Computed values

Task: estimate the rev-vdW-DF2 result for solid Co(C13H19N2)2 (C13H19N2 has SMILES CC(C)N=c1cccccc1[N-]C(C)C) (molecular crystal, space group P-1, 2 formula units per primitive cell).
Answer: Co-N bond length (avg.) 1.944 Å, closest intermolecular C···H contact 2.68 Å, shortest intermolecular H···H distance 2.13 Å and shortest intermolecular C···C distance 3.46 Å